Calculated properties

ScZrInGa [P4mm, No. 99]; GGA-PBEsol; elastic modulus C33 143.2 GPa; elastic modulus C44 71.11 GPa; ν_VRH 0.278; v_L (polycrystal) 4.833 km s⁻¹; polycrystalline shear wave velocity 2.681 km s⁻¹; elastic Debye temperature θ_D 329.3 K
Y₄TeSe₂ [R3̄m, No. 166]; GGA-PBEsol; elastic modulus C33 107.3 GPa; elastic modulus C44 42.61 GPa; ν_VRH 0.286
Pt₂AuZn₇ [P3m1, No. 156]; GGA-PBEsol; elastic modulus C33 168.2 GPa; elastic modulus C44 4.11 GPa; ν_VRH 0.459
Hf₂Au₂In [P4₂/mnm, No. 136]; GGA-PBEsol; elastic modulus C33 242.1 GPa; elastic modulus C44 73.95 GPa; ν_VRH 0.311; v_L (polycrystal) 3.977 km s⁻¹; polycrystalline shear wave velocity 2.081 km s⁻¹; elastic Debye temperature θ_D 257.5 K
Sr₃Pd₄Bi₂Sb₂ [P3̄m1, No. 164]; GGA-PBEsol; elastic modulus C33 74.27 GPa; elastic modulus C44 24.79 GPa; ν_VRH 0.314
ordered InP₀.₂As₀.₈ [I4/mmm, No. 139]; GGA-PBEsol; elastic modulus C33 157.1 GPa; elastic modulus C44 19.42 GPa; ν_VRH 0.302; v_L (polycrystal) 4.172 km s⁻¹; polycrystalline shear wave velocity 2.221 km s⁻¹; elastic Debye temperature θ_D 263.2 K
V₂Al₃ [P4/m, No. 83]; GGA-PBEsol; elastic modulus C33 190.9 GPa; elastic modulus C44 119.5 GPa; ν_VRH 0.263; v_L (polycrystal) 7.585 km s⁻¹; polycrystalline shear wave velocity 4.300 km s⁻¹; elastic Debye temperature θ_D 588.8 K
Rb₂MgCrH₆ [P3̄m1, No. 164]; r²SCAN; elastic modulus C33 105.9 GPa; elastic modulus C44 5.84 GPa; ν_VRH 0.252; v_L (polycrystal) 3.754 km s⁻¹; polycrystalline shear wave velocity 2.163 km s⁻¹; elastic Debye temperature θ_D 284.0 K